DFT results

formula, space group, functional, minimum phonon wavenumber over q = 0 optical modes and cell-doubling modes (r²SCAN with a dispersion correction) [1/cm]
Ag3Te2, P-421m, r2SCAN+rVV10, 26
In5As3Se3, "Pmm2, No. 25", r2SCAN+rVV10, 10